Formula & Space group & System & Theory & Remark & CBM depth below vacuum [eV] \\
\hline
MnPtS4 & C2/m & (100) surface, ending in 2 S over MnPt, from the bulk band edges & HSE06 & - & 5.22 \\
Ti2Pt2AlSb & I-42d & (001) surface, ending in 2 Pt over Ti2AlSb, from the bulk band edges & r²SCAN & - & 4.13 \\
Ag2CdSnTe4 & No. 121 & (110) slab, top layer Ag2Te2, then CdSnTe2, from the bulk band edges & r²SCAN+rVV10 & - & 5.36 \\
La3CoAlS7 & P63 & (10-10) surface, ending in S over LaS, from the bulk band edges & r²SCAN & - & 4.61 \\
La3BiSe6 & Cmc21 & (110) surface, ending in Se over La, from the bulk band edges & HSE06 & - & 3.65 \\
TeO2 & No. 2 & (100) slab, top layer TeO, then O, from the bulk band edges & HSE06 & - & 2.54 \\
Y2Mo4O15 & P21/c & (010) surface, ending in O over O, O, Mo, O and O, from the bulk band edges & r²SCAN & - & 5.22 \\
6-MnP4 & P-1 & (001) surface, ending in P over P and Mn, from the bulk band edges & r²SCAN & - & 4.83 \\
NaReO4 & No. 88 & (001) slab, top layer 2 O, then NaRe, from the bulk band edges & r²SCAN & - & 4.35 \\
SrErCuS3 & No. 63 & (130) slab, top layer Cu, then SrS, from the bulk band edges & HSE06 & 4f levels left out & 2.48 \\
gamma-Ni2SiO4 & - & (110) slab, top layer half a layer of NiO2, then NiSiO2, from the bulk band edges & r²SCAN+U & - & 3.80 \\
anapaite (Ca2Fe(PO4)2·4H2O) & - & (011) slab, top layer CaH, then 2 O, from the bulk band edges & r²SCAN+U & - & -0.08 \\